amorphous SiO$_{2}$ surface bearing 4.1 OH groups per nm², reaction O-H* + Ru(EtCp)2 → O-Ru(EtCp)* + EtCpH (Ru(EtCp)2 = bis(ethylcyclopentadienyl)ruthenium) at a full inhibitor layer of 1,2,4-triazole (bound by triazole + OH* → C2H2N3* + H2O; 3.4 per nm²), less one molecule per cell,, 1.45 nm² of surface per supercell by HSE06-D3(BJ)//r²SCAN+rVV10 (remark: not checked against measurements; one patch of a glass that a learned potential made; the slab has a lower form) -> transition-state energy (relative to the separated reactants) 1.48 eV, activation barrier (from the adsorbed state) 2.47 eV, reaction energy (from the separated reactants to the adsorbed products) 0.66 eV, reaction energy (from the separated reactants to the separated products) 1.78 eV